Calculations on the (102) surface plane of CdS2 in P-421m, No. 113 with r²SCAN+rVV10 yield a surface energy of 0.4 J/m². With r2SCAN meta-GGA, we obtain for the (021) surface of Cu3Al in Pmmn a surface energy of 1.5 J/m². Calculations on the (401) surface plane of Zr2ON2 in C2/m, No. 12 with r2SCAN meta-GGA yield a surface energy of 1.4 J/m². With r2SCAN meta-GGA, we obtain for the (112) surface plane of V2CuO6 in C2/c, No. 15 (remark: perhaps lowered by a distortion) a surface energy of 0.5 J/m². With r2SCAN meta-GGA, we obtain for the (210) surface plane of Ru5WSc4 in P4/m, No. 83 a surface energy of 2.4 J/m². With r2SCAN meta-GGA, we obtain for the (111) surface plane of InBa3N in Pm-3m, No. 221 a surface energy of 0.3 J/m². With r²SCAN+rVV10, we obtain for the (130) surface of Cs2Rb2PdTe2Cl2 in Pbam a surface energy of 0.4 J/m². With r2SCAN meta-GGA, we obtain for the (100) surface plane of ThAl2SrO6 in P4/nbm, No. 125 a surface energy of 1.5 J/m². With r2SCAN meta-GGA, we obtain for the (10-1) surface of Hf3N4 in P2/c a surface energy of 1.4 J/m². Calculations on the (10-12) surface plane of VB3 in P63/mmc, No. 194 with r2SCAN meta-GGA yield a surface energy of 3.1 J/m². Calculations on the (001) surface plane of AuRuV2 in P4/nmm, No. 129 with r2SCAN meta-GGA yield a surface energy of 0.9 J/m². With r2SCAN meta-GGA, we obtain for the (210) surface plane of OsRuWMg in F-43m, No. 216 a surface energy of 3.1 J/m².